{"compound": "Ni3Cu7", "space_group": "C2/m", "method": "MACE-MPA-0 (machine-learned potential)", "Hill shear modulus [GPa]": 56.08, "Young's modulus E in the Hill approximation [GPa]": 148.7, "Poisson's ratio from the Hill-averaged bulk and shear moduli": 0.326, "polycrystalline P-wave velocity [km/s]": 4.954, "transverse sound velocity vt of the polycrystalline aggregate [km/s]": 2.517, "ΘD (elastic) [K]": 370.5}
{"compound": "Mn5FeC2", "space_group": "Pmn21", "method": "MACE-MPA-0 (machine-learned potential)", "Hill shear modulus [GPa]": 110.8, "Young's modulus E in the Hill approximation [GPa]": 285.4, "highest Γ-point phonon frequency of the simulation cell [cm^-1]": 587.2, "mixing energy relative to Mn3C and Fe3C in the Pnma structure [meV per atom]": 12.23, "Poisson's ratio from the Hill-averaged bulk and shear moduli": 0.288, "polycrystalline P-wave velocity [km/s]": 6.783}
{"compound": "CuIn2AsTe2", "space_group": "F222, orthorhombic", "method": "DFT-PBEsol", "remark": "doubtful: it relaxed to a cell whose proportions differ from the given one's by over 8%", "Hill shear modulus [GPa]": 22.15, "Young's modulus E in the Hill approximation [GPa]": 58.32, "C11 [GPa]": 86.57, "C12 [GPa]": 27.43, "C13 [GPa]": 43.90, "C33 [GPa]": 73.86}
{"compound": "AgAu3Sb4Te4", "space_group": "Cm, monoclinic", "method": "PET-OMat-S (machine-learned potential)", "remark": "doubtful: it relaxed to a cell whose proportions differ from the given one's by over 8%", "Hill shear modulus [GPa]": 14.60, "Young's modulus E in the Hill approximation [GPa]": 36.52, "highest Γ-point phonon frequency of the simulation cell [cm^-1]": 173.0, "mixing energy relative to AgSbTe and AuSbTe in the C2/m structure [meV per atom]": 2.184, "Poisson's ratio from the Hill-averaged bulk and shear moduli": 0.251, "polycrystalline P-wave velocity [km/s]": 2.327}
{"compound": "Ti2Pt3", "space_group": "Cmcm", "method": "PET-MAD-S 1.6 (machine-learned potential)", "Hill shear modulus [GPa]": 50.73, "Young's modulus E in the Hill approximation [GPa]": 138.5, "Poisson's ratio from the Hill-averaged bulk and shear moduli": 0.365, "polycrystalline P-wave velocity [km/s]": 4.067, "transverse sound velocity vt of the polycrystalline aggregate [km/s]": 1.877, "ΘD (elastic) [K]": 251.4}
{"compound": "In3GaAsPSb2", "space_group": "Amm2", "method": "GAM", "Hill shear modulus [GPa]": 24.03, "Young's modulus E in the Hill approximation [GPa]": 59.64, "highest Γ-point phonon frequency of the simulation cell [cm^-1]": 251.7, "mixing energy relative to In3GaAs2Sb2 and In3GaP2Sb2 in the Amm2 structure [meV per atom]": 17.03, "Poisson's ratio from the Hill-averaged bulk and shear moduli": 0.241, "Vickers hardness (empirical model) [GPa]": 3.629}
{"compound": "CsZnAgS2", "space_group": "Cmme, orthorhombic", "method": "MACE-MPA-0+D3(BJ) (machine-learned potential)", "Hill shear modulus [GPa]": 10.58, "Young's modulus E in the Hill approximation [GPa]": 27.80, "highest Γ-point phonon frequency of the simulation cell [cm^-1]": 329.6, "Poisson's ratio from the Hill-averaged bulk and shear moduli": 0.314, "polycrystalline P-wave velocity [km/s]": 2.882, "transverse sound velocity vt of the polycrystalline aggregate [km/s]": 1.502}
{"compound": "Fr2NaFeCl6", "space_group": "Fm-3m, cubic", "method": "DFT-PBEsol", "Hill shear modulus [GPa]": 12.61, "Young's modulus E in the Hill approximation [GPa]": 31.91, "C11 [GPa]": 40.60, "C12 [GPa]": 13.67, "C44 [GPa]": 12.07, "maximum local spin moment [μB]": 3.899}
{"compound": "Ca2AuGa", "space_group": "Amm2, orthorhombic", "method": "PET-OMAD-S (machine-learned potential)", "Hill shear modulus [GPa]": 16.17, "Young's modulus E in the Hill approximation [GPa]": 42.98, "Poisson's ratio from the Hill-averaged bulk and shear moduli": 0.329, "polycrystalline P-wave velocity [km/s]": 3.323, "transverse sound velocity vt of the polycrystalline aggregate [km/s]": 1.677, "ΘD (elastic) [K]": 191.3}
{"compound": "Co8AlB3", "space_group": "P422", "method": "MACE-MPA-0 (machine-learned potential)", "Hill shear modulus [GPa]": 87.56, "Young's modulus E in the Hill approximation [GPa]": 232.0, "highest Γ-point phonon frequency of the simulation cell [cm^-1]": 653.6, "mixing energy relative to Co2B and Co2Al in the I4/mcm structure [meV per atom]": 54.49, "Poisson's ratio from the Hill-averaged bulk and shear moduli": 0.325, "polycrystalline P-wave velocity [km/s]": 6.605}
{"compound": "Mg6AgAl", "space_group": "I4/mmm", "method": "EAM (force field)", "remark": "doubtful: it relaxed to a cell whose proportions differ from the given one's by over 8%", "Hill shear modulus [GPa]": 15.38, "Young's modulus E in the Hill approximation [GPa]": 41.23, "C11 [GPa]": 51.72, "C12 [GPa]": 42.43, "C13 [GPa]": 35.94, "C33 [GPa]": 56.65}
{"compound": "ordered Rh2Al1.5Ga0.5Ge", "space_group": "Cm, monoclinic", "method": "PET-OMat-S (machine-learned potential)", "Hill shear modulus [GPa]": 48.47, "Young's modulus E in the Hill approximation [GPa]": 130.7, "highest Γ-point phonon frequency of the simulation cell [cm^-1]": 332.8, "mixing energy relative to Rh2Ga2Ge and Rh2Al2Ge in the P-3m1 structure [meV per atom]": -0.950, "Poisson's ratio from the Hill-averaged bulk and shear moduli": 0.348, "polycrystalline P-wave velocity [km/s]": 5.287}
{"compound": "Mg3HgTeSe3", "space_group": "R3m", "method": "PET-OMat-S (machine-learned potential)", "Hill shear modulus [GPa]": 14.39, "Young's modulus E in the Hill approximation [GPa]": 38.64, "highest Γ-point phonon frequency of the simulation cell [cm^-1]": 276.0, "mixing energy relative to Mg3HgTe4 and Mg3HgSe4 in the P-43m structure [meV per atom]": 10.56, "Poisson's ratio from the Hill-averaged bulk and shear moduli": 0.343, "polycrystalline P-wave velocity [km/s]": 3.660}
{"compound": "Cu4Ag2Al9", "space_group": "C2", "method": "PET-OMAD-S (machine-learned potential)", "Hill shear modulus [GPa]": 38.33, "Young's modulus E in the Hill approximation [GPa]": 102.0, "highest Γ-point phonon frequency of the simulation cell [cm^-1]": 321.3, "mixing energy relative to Ag2Al3 and Cu2Al3 in the Immm structure [meV per atom]": 14.93, "Poisson's ratio from the Hill-averaged bulk and shear moduli": 0.331, "polycrystalline P-wave velocity [km/s]": 5.301}
{"compound": "TiGeO4", "space_group": "I4_1/a, tetragonal", "method": "DFT-PBEsol", "Hill shear modulus [GPa]": 58.91, "Young's modulus E in the Hill approximation [GPa]": 161.9, "C11 [GPa]": 465.9, "C12 [GPa]": 176.3, "C13 [GPa]": 123.0, "C33 [GPa]": 258.8}
{"compound": "Sc4SbTe2S2", "space_group": "C2/m, monoclinic", "method": "PET-OMat-S (machine-learned potential)", "Hill shear modulus [GPa]": 32.92, "Young's modulus E in the Hill approximation [GPa]": 82.34, "highest Γ-point phonon frequency of the simulation cell [cm^-1]": 271.3, "mixing energy relative to Sc4SbTe4 and Sc4SbS4 in the C2/m structure [meV per atom]": 5.595, "Poisson's ratio from the Hill-averaged bulk and shear moduli": 0.251, "polycrystalline P-wave velocity [km/s]": 4.596}